First-principles data

When Pt_i in AlIn3As4 (P-43m) (an ordered alloy) is calculated with r²SCAN+rVV10, the QTAIM charge of the Pt atom with the defect in the +1 charge state is -0.66 e and the QTAIM charge of the Pt atom with the defect in the 0 charge state is -0.85 e.